the reaction TaCl₅(g) + SiH₄(g) → Ta(SiH₃)Cl₄(g) + HCl(g) was studied in transition-state theory with Eckart tunneling on ωB97M-V//ωB97X-D3(BJ) (remark: not checked against measurements), where its log10 P_rxn (per collision, T = 100 °C, high-pressure limit) equals -24.2, its log10 P_rxn (per collision, T = 200 °C, high-pressure limit) equals -19.7, its log10 P_rxn (per collision, T = 300 °C, high-pressure limit) equals -16.8 and its log10 P_rxn (per collision, T = 400 °C, high-pressure limit) equals -14.7.